Calculations on Sr3GeO [Pnma] (+0.75% biaxial strain in the (001) plane) with DFT-r2SCAN yield a first-shell O bond distance (max.) of 2.587 Å and a strain along the (001) plane normal of -0.474 %.

With rVV10, we obtain for C6H15Cl3CuN2O [Pna21, No. 33] a first-shell O bond distance (max.) of 1.000 Å.

With DFT-r2SCAN, we obtain for Al2Ti2O7 [C2/c, No. 15] (6 GPa) a first-shell O bond distance (max.) of 1.970 Å and a ΔV/V_0 of -5.003 %.

Calculations on RhSeSO8 [Cm] (at 8 GPa) with rev-vdW-DF2 yield a first-shell O bond distance (max.) of 1.980 Å and a ΔV/V_0 of -18.71 %.

With r2SCAN+D3(BJ), we obtain for C2I4O2Pt2 [C2/c] (+1.6% biaxial strain in the (010) plane) a first-shell O bond distance (max.) of 1.137 Å and a strain along the (010) plane normal of -1.720 %.

Calculations on Sr3MoO6 [P21/c, No. 14] (6 GPa) with DFT-r2SCAN yield a first-shell O bond distance (max.) of 1.930 Å and a ΔV/V_0 of -4.529 %.

With HSE06+D3, we obtain for C2H5O3Re [P21/c, No. 14] (4.5 GPa) a first-shell O bond distance (max.) of 1.703 Å and a ΔV/V_0 of -19.57 %.

With DFT-r2SCAN, we obtain for α-Ga4GeO8 [C2/m] (+3% uniaxial strain along [010]) a first-shell O bond distance (max.) of 2.077 Å and an average lateral strain of -1.042 %.